Q: What does r²SCAN+D4 give for the (10-13) surface plane of trigonal HfSeS (P3m1)?
A: The surface energy γ is 0.47 J m⁻².

Q: What does r²SCAN+rVV10 give for the (102) surface plane of orthorhombic ZrTiAs (Pnma)?
A: The surface energy γ is 2.19 J m⁻².

Q: What does DFT (r2SCAN) give for the (107) surface plane of tetragonal Cu3Ag4 (I4/mmm)?
A: The surface energy γ is 1.14 J m⁻².

Task: estimate the DFT (r2SCAN) result for the (10-12) surface plane of hexagonal Ti4GaN2 (P63/mmc).
Answer: surface energy γ 2.07 J m⁻²

Task: estimate the DFT (r2SCAN) result for the (010) surface of Ni13Ga9 (C2/m) (no spin).
Answer: surface energy γ 1.76 J m⁻²

Task: estimate the r²SCAN+rVV10 result for the (102) surface of As2Te2S (C2/m).
Answer: surface energy γ 0.25 J m⁻²

Q: What does DFT (r2SCAN) give for the (001) surface plane of orthorhombic Ba4MgTa10O30 (Imm2)?
A: The surface energy γ is 1.11 J m⁻².

Task: estimate the DFT (r2SCAN) result for the (116) surface of Tb2PdAl4Ge2 (I4/mmm).
Answer: surface energy γ 1.18 J m⁻²

Task: estimate the r²SCAN+rVV10 result for the (100) surface plane of cubic Zr3PbC (Pm-3m).
Answer: surface energy γ 1.50 J m⁻²

Q: What does DFT (r2SCAN) give for the (130) surface plane of monoclinic AgBO2 (Cc) (remark: may be polar)?
A: The surface energy γ is 0.57 J m⁻².

Q: What does DFT (r2SCAN) give for the (210) surface plane of cubic ordered Mg0.25Zn0.75S (P-43m)?
A: The surface energy γ is 0.76 J m⁻².

Q: What does DFT (r2SCAN) give for the (011) surface plane of orthorhombic CaRh3Si2 (Imma)?
A: The surface energy γ is 1.83 J m⁻².

Task: estimate the DFT (r2SCAN) result for the (111) surface plane of monoclinic Zn3Sb2O8 (C2/c).
Answer: surface energy γ 0.94 J m⁻²

Q: What does DFT-PBEsol give for the (013) surface of Ni4B3 (Pnma) (no spin)?
A: The surface energy γ is 2.39 J m⁻².

Task: estimate the r²SCAN+rVV10 result for the (110) surface of Na2BSO4F3 (P-1).
Answer: surface energy γ 0.36 J m⁻²

Task: estimate the r²SCAN+rVV10 result for the (0001) surface of Na2Pb3S4 (R-3m).
Answer: surface energy γ 0.34 J m⁻²

Task: estimate the DFT (r2SCAN) result for the (10-11) surface of K6PdSn2 (R-3m).
Answer: surface energy γ 0.22 J m⁻²

Task: estimate the DFT (r2SCAN) result for the (10-13) surface of ScBC (P63/mmc).
Answer: surface energy γ 2.16 J m⁻²

Task: estimate the RPBE result for the (221) surface plane of orthorhombic Pd3Au5 (Cmmm).
Answer: surface energy γ 0.75 J m⁻²

Task: estimate the DFT (r2SCAN) result for the (110) surface plane of triclinic CuAu2SbO4 (P1).
Answer: surface energy γ 0.28 J m⁻²

Q: What does DFT (r2SCAN) give for the (20-1) surface of Zr2BeAs (P21/m)?
A: The surface energy γ is 2.00 J m⁻².

Q: What does DFT (r2SCAN) give for the (110) surface plane of half-Heusler LiMgSb?
A: The surface energy γ is 0.56 J m⁻².

Q: What does DFT (r2SCAN) give for the (114) surface plane of tetragonal ScSi2 (I41/amd)?
A: The surface energy γ is 1.17 J m⁻².

Task: estimate the DFT (r2SCAN) result for the (10-1) surface plane of monoclinic ZrGe7Si16S48 (C2).
Answer: surface energy γ 0.77 J m⁻²

Task: estimate the r²SCAN+D4 result for the (0001) surface plane of trigonal ordered MoTe0.5Se1.5 (P3m1).
Answer: surface energy γ 0.17 J m⁻²

Q: What does DFT (r2SCAN) give for the (110) surface plane of tetragonal Co5Ni4 (I4/mmm)?
A: The surface energy γ is 2.47 J m⁻².

Q: What does DFT (r2SCAN) give for the (010) surface plane of monoclinic Mg4Ti5GeO16 (Cm)?
A: The surface energy γ is 1.21 J m⁻².

Task: estimate the DFT (r2SCAN) result for the (101) surface plane of tetragonal ordered CaGe0.9375Si0.0625N2 (I-4).
Answer: surface energy γ 1.65 J m⁻²

Q: What does DFT (r2SCAN) give for the (01-18) surface plane of rhombohedral Tl2Hf5N3 (R-3m)?
A: The surface energy γ is 1.51 J m⁻².

Task: estimate the DFT (r2SCAN) result for the (011) surface of LaZn3Ge (Cmcm).
Answer: surface energy γ 1.04 J m⁻²

Task: estimate the DFT (r2SCAN) result for the (110) surface plane of tetragonal NpPd8 (I4/mmm).
Answer: surface energy γ 1.55 J m⁻²

Task: estimate the DFT (r2SCAN) result for the (110) surface plane of orthorhombic ordered In0.5Ga0.5O (Ima2).
Answer: surface energy γ 0.50 J m⁻²